Computed values

DFT-HSE06 predicts that Li2 S1 Se2 Si1 (space group Cmc21) has a calculated energy gap of 3.3 eV.

B3PW91 gives Hg1 O1 (space group P3221) (+1.6% uniaxial strain along [0001]) a calculated energy gap of 3.0 eV. When unstrained Hg1 O1 (Pnma) is measured, the band gap is 2.2 eV.

DFT-HSE06 predicts that ordered RuGe0.25Si0.75 (space group R3) (at 4 GPa) has a calculated energy gap of 0.7 eV.

r2SCAN0 gives As2 Ga3 In3 P4 (space group P3m1) a calculated energy gap of 1.9 eV.